Computed values

trigonal ZnPb3S2Te2 [P3m1]
functional: WC
remark: doubtful: it includes the strain energy of another functional's geometry
formation energy from the elements: -0.29 eV/atom

Ga6PAs5 [R3]
functional: HSE06
threshold energy for strong absorption (10 per micrometer): 2.820 eV
reflectance (589 nm): 29.00 %
refractive index at a wavelength of 589 nm: 3.327
extinction coefficient k at 589 nm: 0.149
refractive index at a wavelength of 193 nm: 1.945
extinction coefficient k at 193 nm: 3.028

orthorhombic Al2CoW2Nb [Pmma]
functional: r2SCAN+rVV10
calculated electronic band gap: 0.00 eV

trigonal Cu2Ni3Pt [P-3m1]
functional: EAM (force field)
minimum optical phonon frequency ω_min at the Γ point (imaginary modes negative): 78.42 cm^-1

monoclinic Hf3S3Se2Te [Cm]
functional: HSE06+D3(BJ)
remark: doubtful: it includes the strain energy of another functional's geometry
formation energy from the elements: -1.39 eV/atom

trigonal V2NiCoAs4 [P-3m1]
functional: vdW-DF3-opt2
N(E) within ~0.2 eV of EF: 0.621 states/eV per atom

tetragonal Al5Cu2Ni2Ru [P4mm]
functional: PET-OMat-S (machine-learned potential)
elastic constant C44: 98.99 GPa
polycrystalline Poisson's ratio ν (Hill average): 0.288
longitudinal acoustic velocity (polycrystalline average): 6.242 km/s
transverse elastic wave velocity in the polycrystal: 3.409 km/s
Debye temperature from elastic wave velocities: 483.2 K

Nb3Co2RuSi3 [P3m1]
functional: PBEsol
mean atomic volume: 15.4 A^3/atom

rhombohedral CoSr2Ge [R3m], +1% uniaxial strain along [0001]
functional: PBEsol+SOC
mean atomic volume: 30.0 A^3/atom

orthorhombic NbZr [Pmm2], on the lattice of TaNb
functional: HSE06
calculated electronic band gap: 0.00 eV

tetragonal AlPd7 [I4/mmm]
functional: EAM (force field)
elastic constant C44: 63.68 GPa
polycrystalline Poisson's ratio ν (Hill average): 0.378
longitudinal acoustic velocity (polycrystalline average): 4.620 km/s
transverse elastic wave velocity in the polycrystal: 2.050 km/s
Debye temperature from elastic wave velocities: 279.6 K

CS2 [Pbcn]
functional: rev-vdW-DF2
calculated minimum direct energy gap: 2.758 eV

anti-CdI2-type Ti2O [P-3m1]
functional: PBEsol
N(E) within ~0.2 eV of EF: 0.363 states/eV per atom
average Fermi velocity: 3.696 10⁵ m/s

monoclinic UCsO3Br [P21/m], +2% uniaxial strain along [010]
functional: r2SCAN
longest Br–neighbour distance in the first coordination sphere: 3.151 Å
average transverse strain: -0.506 %

trigonal V2NiCoSb4 [P-3m1], +1.5% biaxial strain in the (0001) plane
functional: PBEsol
N(E) within ~0.2 eV of EF: 0.810 states/eV per atom
strain energy: 3.685 meV per atom
⟨σ∥⟩ (tension positive): 2.156 GPa

trigonal Mn2PbF6 [P-31m]
functional: r2SCAN+rVV10
highest spin moment of any atom: 4.605 Bohr magnetons